Calculated properties

Formula  System  Theory  Remark  Result
porous low-k organosilicate glass (SiCOH) with two methyl groups per three Si atoms (simulated as Si27C18O45H54)  reaction Si-CH3 + HF → Si-F + CH4 of one molecule with one Si-CH3 bond, at one 1.84 Å bond picked as typical, with the attacked Si bonded to 3 O and 1 C, and the leaving C to 3 H and 1 Si at angles of 111°, 111° and 111° to the bond, before the molecule comes  r2SCAN+rVV10  the glass is a bond-switching model  q_Bader(attacked Si) 3.15 e; q_Bader(leaving C) -0.76 e
amorphous SiCN:H with a hydrogen content of 39 at.% (simulation cell Si36N22C28H54)  reaction Si-H + NH3 → Si-NH2 + H2 of one molecule with one Si-H bond, at one 1.49 Å bond picked for a low transition state, with the attacked Si bonded to 1 H, 1 N and 2 C, and the leaving H to 1 Si, with the molecule beside it, before it reacts  r2SCAN+rVV10  the glass is a bond-switching model  q_Bader(attacked Si) 2.83 e; q_Bader(leaving H) -0.68 e; partial charge (Bader) on the molecule's N -1.22 e; net Bader charge on the transferring H 0.42 e
amorphous phase of SiO2  reaction Si-O + H2S → Si-SH + H-O of one molecule with one Si-O bond, at one 1.64 Å bond picked for a low product, with the attacked Si bonded to 4 O, and the leaving O to 2 Si at an angle of 128° to the bond, before the molecule comes  r2SCAN+rVV10  a learned potential made the glass  q_Bader(attacked Si) 3.25 e; q_Bader(leaving O) -1.62 e
amorphous Si40C44H60 (SiC:H, [H] = 42 at.%)  reaction Si-H + HF → Si-F + H2 of one molecule with one Si-H bond, at one 1.48 Å bond picked as typical, with the attacked Si bonded to 1 H and 3 C, and the leaving H to 1 Si, with the molecule beside it, before it reacts  r2SCAN+rVV10  the glass is a bond-switching model  q_Bader(attacked Si) 2.72 e; q_Bader(leaving H) -0.67 e; partial charge (Bader) on the molecule's F -0.80 e; net Bader charge on the transferring H 0.73 e
organosilicate glass (SiCOH) with one methyl group to each Si (modelled as Si22C22O33H66)  reaction Si-O + HBr → Si-Br + H-O of one molecule with one Si-O bond, at one 1.65 Å bond picked for a low product, with the attacked Si bonded to 3 O and 1 C, and the leaving O to 2 Si at an angle of 128° to the bond, at the transition state  r2SCAN+rVV10  the glass is a bond-switching model  q_Bader(attacked Si) 2.95 e; q_Bader(leaving O) -1.48 e; partial charge (Bader) on the molecule's Br -0.65 e; net Bader charge on the transferring H 0.63 e
amorphous Si44N62H26 (a model of SiN:H at 20 at.% H concentration)  reaction Si-H + HF → Si-F + H2 of one molecule with one Si-H bond, at one 1.47 Å bond picked as typical, with the attacked Si bonded to H at 1.47, N at 1.74, N at 1.75 and N at 1.77 Å, and the leaving H to 1 Si, at the transition state  r2SCAN+rVV10  the glass is a bond-switching model  q_Bader(attacked Si) 3.05 e; q_Bader(leaving H) -0.34 e; partial charge (Bader) on the molecule's F -0.79 e; net Bader charge on the transferring H 0.28 e